{"compound": "cinnabar-type mercuric telluride", "method": "PET-OMAD-S (machine-learned potential)", "formation energy [eV per atom]": -0.10, "expt.": "HgTe (F-43m): formation enthalpy -7.6 kcal/mol (298 K)"}
{"compound": "(010)-oriented NiZnS4 surface", "space_group": "No. 14", "system": "slab thickness = 8.6 Å", "method": "DFT (LDA)", "density of states within about 0.2 eV of the Fermi level [states/eV per atom]": 0.492}